polar orthorhombic hafnium dioxide (Pca21), (Zr_{Hf}–N_{O}) defect complex, charge 0, spin 1/2, on the O site with 3 Hf at a mean 2.10 Å, about C1 symmetry, nucleus: O with 3 Hf at 2.04 to 2.14 Å, 2.81 Å from the atom with the most spin / DD-PBE0 on HSE06 geometries (remark: the electron may be partly the host's own) / isotropic hyperfine parameter a for ¹⁷O -9.22 MHz / anisotropic ¹⁷O hyperfine coupling constant b (A∥ = a + 2b) -4.18 MHz / ¹⁷O quadrupolar coupling constant CQ 1.93 MHz / spin density integrated over the atom's Voronoi cell 0.023 electrons
theta-aluminium oxide, (v_{Al}–N_{O}) defect complex, charge +1, spin 1/2, on the Al site with 4 O at a mean 1.77 Å and the O site with 3 Al at a mean 1.83 Å, about C1 symmetry, nucleus: O with 4 Al at 1.87 to 2.00 Å, 2.34 Å from the atom with the most spin / r2SCAN on HSE06 geometries (remark: in a test radical the isotropic part was over 25% off the all-electron value) / isotropic hyperfine parameter a for ¹⁷O -12.6 MHz / anisotropic ¹⁷O hyperfine coupling constant b (A∥ = a + 2b) -5.04 MHz